Simulation summary

r²SCAN predicts that Zn<sub>2</sub>SnO<sub>4</sub> (P<sub>4122</sub>) with Ce at 1.5×10²¹ cm⁻³ on 12.5% of Sn sites (periodic dopants in the neutral charge state, lattice vectors of the r2SCAN-relaxed undoped host, spin-orbit effects omitted) (remark: not checked against measurements) has a mean energy of the lowest Ce f level in the conduction band (above the valence band edge) of 2.24 eV, a bottom of the lowest Ce f level in the conduction band (above the valence band edge) of 2.23 eV, a top of the lowest Ce f level in the conduction band (above the valence band edge) of 2.24 eV, a filling of the lowest Ce f level in the conduction band of 0.0 % and a share on Ce of the lowest Ce f level in the conduction band of 99 %.